{"compound": "Ba₂O₁₂PbSnTi₄", "space_group": "Pmm2, orthorhombic", "method": "r²SCAN", "clamped-ion permittivity ε_∞ computed with the r2SCAN functional": 5.79}
{"compound": "2H-MoTe₂", "experimental value": "electronic permittivity = 8.4 (2H, along c, from reflectance at 1.6 um, at liquid-nitrogen temperature)", "method": "r²SCAN", "clamped-ion permittivity ε_∞ computed with the r2SCAN functional": 15.45}
{"compound": "MgS", "space_group": "F-43m", "experimental value": "MgS (rock-salt, Fm-3m): electronic permittivity = 5.11", "method": "r²SCAN", "clamped-ion permittivity ε_∞ computed with the r2SCAN functional": 3.76}
{"compound": "ordered Mg₀.₁₂₅Cd₀.₈₇₅Te", "space_group": "F4̄3m, cubic", "method": "r²SCAN", "clamped-ion permittivity ε_∞ computed with the r2SCAN functional": 7.08}
{"compound": "CdSn₄Te₅", "space_group": "P3m1, trigonal", "method": "r²SCAN", "clamped-ion permittivity ε_∞ computed with the r2SCAN functional": 23.11}
{"compound": "V2Mo3O14", "space_group": "C2", "method": "r²SCAN", "clamped-ion permittivity ε_∞ computed with the r2SCAN functional": 4.38}
{"compound": "In(SeO3)Cl", "space_group": "Pnma", "method": "r²SCAN", "clamped-ion permittivity ε_∞ computed with the r2SCAN functional": 3.52}
{"compound": "perovskite GeO₃Sr", "method": "r²SCAN", "clamped-ion permittivity ε_∞ computed with the r2SCAN functional": 4.28}
{"compound": "As₃Li₃Mg₂Zn", "space_group": "Imm2, orthorhombic", "method": "r²SCAN", "clamped-ion permittivity ε_∞ computed with the r2SCAN functional": 7.83}
{"compound": "Al₂Cu₃GaO₆", "space_group": "P3̄m1, trigonal", "method": "r²SCAN", "clamped-ion permittivity ε_∞ computed with the r2SCAN functional": 5.32}
{"compound": "Br₄SSeTl₈", "space_group": "I4̄, tetragonal", "method": "r²SCAN", "clamped-ion permittivity ε_∞ computed with the r2SCAN functional": 6.86}
{"compound": "OsSiTe", "space_group": "P21/c", "method": "r²SCAN", "clamped-ion permittivity ε_∞ computed with the r2SCAN functional": 17.31}
{"compound": "Se₆ThZr", "space_group": "Pm, monoclinic", "method": "r²SCAN", "clamped-ion permittivity ε_∞ computed with the r2SCAN functional": 7.60}
{"compound": "zinc-blende GaN", "experimental value": "electronic permittivity = 5.35 (zinc blende, single crystal, 300 K)", "method": "r²SCAN", "clamped-ion permittivity ε_∞ computed with the r2SCAN functional": 5.52}
{"compound": "K₃S₃SbSe", "space_group": "R3c, rhombohedral", "method": "r²SCAN", "clamped-ion permittivity ε_∞ computed with the r2SCAN functional": 3.87}
{"compound": "CaMg3Ti4O12", "space_group": "R3", "method": "r²SCAN", "clamped-ion permittivity ε_∞ computed with the r2SCAN functional": 4.40}
{"compound": "β-Ga₂O₃", "space_group": "C2/m, monoclinic", "experimental value": "electronic permittivity = 3.57 (β)", "method": "r²SCAN", "clamped-ion permittivity ε_∞ computed with the r2SCAN functional": 3.77}
{"compound": "In₂P₄SnZn", "space_group": "I4̄2m, tetragonal", "method": "r²SCAN", "clamped-ion permittivity ε_∞ computed with the r2SCAN functional": 10.07}
{"compound": "AsKZn", "space_group": "P6₃/mmc, hexagonal", "method": "r²SCAN", "clamped-ion permittivity ε_∞ computed with the r2SCAN functional": 8.27}
{"compound": "SrHf(BO3)2", "space_group": "R-3", "method": "r²SCAN", "clamped-ion permittivity ε_∞ computed with the r2SCAN functional": 3.13}
{"compound": "AgNbO₃", "space_group": "R3c, rhombohedral", "method": "r²SCAN", "clamped-ion permittivity ε_∞ computed with the r2SCAN functional": 6.06}
{"compound": "GeOsS", "space_group": "Pmn21", "method": "r²SCAN", "clamped-ion permittivity ε_∞ computed with the r2SCAN functional": 16.58}
{"compound": "chalcopyrite MgSiN2", "space_group": "I-42d", "method": "r²SCAN", "clamped-ion permittivity ε_∞ computed with the r2SCAN functional": 4.16}
{"compound": "w-BN", "space_group": "P63mc", "experimental value": "BN (phase not stated): electronic permittivity = 4.5 (optical dielectric constant)", "method": "r²SCAN", "clamped-ion permittivity ε_∞ computed with the r2SCAN functional": 4.46}
{"compound": "K₂SiTe₄Zn", "space_group": "I4̄2m, tetragonal", "method": "r²SCAN", "clamped-ion permittivity ε_∞ computed with the r2SCAN functional": 6.16}
{"compound": "MoNb₂O₈", "space_group": "Cm, monoclinic", "method": "r²SCAN", "clamped-ion permittivity ε_∞ computed with the r2SCAN functional": 6.09}
{"compound": "MgBeS2", "space_group": "Pna21", "method": "r²SCAN", "clamped-ion permittivity ε_∞ computed with the r2SCAN functional": 4.34}
{"compound": "TaO2Br", "space_group": "Cmcm", "method": "r²SCAN", "clamped-ion permittivity ε_∞ computed with the r2SCAN functional": 4.36}
{"compound": "BiO₂Rb", "space_group": "Pbcn, orthorhombic", "method": "r²SCAN", "clamped-ion permittivity ε_∞ computed with the r2SCAN functional": 3.86}
{"compound": "AlGaSe₃", "space_group": "Cc, monoclinic", "method": "r²SCAN", "clamped-ion permittivity ε_∞ computed with the r2SCAN functional": 6.29}
{"compound": "GeO₆Sn₂", "space_group": "P4₂/mnm, tetragonal", "method": "r²SCAN", "clamped-ion permittivity ε_∞ computed with the r2SCAN functional": 4.13}
{"compound": "NaVWO6", "space_group": "Cc", "method": "r²SCAN", "clamped-ion permittivity ε_∞ computed with the r2SCAN functional": 4.58}